Calculated properties

crystal, space group, case, functional, computed Eg [eV]
InAl2GaP2Sb2, Pm, -, DFT-PBEsol, 0.16
GaAlFe6Si4, #139, +1.5% uniaxial strain along [001], HSEsol, 0.00